{"formula": "(001) bcc tantalum metal surface", "case": "11.5 Å slab", "xc": "GGA-PBEsol", "work function φ [eV]": 3.9, "experimental value": "work function = 4.15 eV (single crystal, (001) face)"}
{"formula": "tantalum(V) oxide", "sg": "Cmmm", "case": "Cl-for-O substitution (site 3 of 3), site fraction 1/20", "xc": "GGA-PBE", "energy of substitution [eV]": 3.5}
{"formula": "Cu3TaSeS3", "sg": "R3m", "xc": "DFT-LDA", "conduction-band effective mass [m_0]": 1.10}
{"formula": "(11-20) AlGaN₂ surface", "sg": "P3m1", "case": "4.8 Å slab", "xc": "HSE06@PBE", "ionisation energy [eV]": 6.3}
{"formula": "(110) L21 MnCo₂Si surface", "case": "7.9 Å slab", "xc": "r²SCAN", "D(E) averaged from about 0.2 eV below to about 0.2 eV above EF [states/eV per atom]": 0.467, "spin polarization near the Fermi level [%]": 27.74, "max. atomic spin moment ms [Bohr magnetons]": 3.595}
{"formula": "CuTi", "case": "(001)-cut slab, ≈12 Å thick, Ti → Zr substitution at the outermost Ti sites", "xc": "GGA-PBEsol", "magnetization M [Bohr magnetons per atom]": 0.0}
{"formula": "(0001) ilmenite-type zinc metatitanate surface", "case": "9.2 Å slab", "xc": "r²SCAN", "remark": "doubtful: it includes the strain energy of another functional's geometry", "γ_surf [J/m^2]": 0.7}
{"formula": "B2 AlRh", "sg": "Pm-3m", "case": "Mo substituting for Al, 12.5% Mo", "xc": "GGA-PBE", "D(E) averaged from about 0.4 eV below to about 0.4 eV above EF [states/eV per atom]": 0.619, "spin polarization near the Fermi level [%]": 28.54, "net μ_spin per cell [Bohr magnetons]": 2.332, "max. atomic spin moment ms [Bohr magnetons]": 1.092}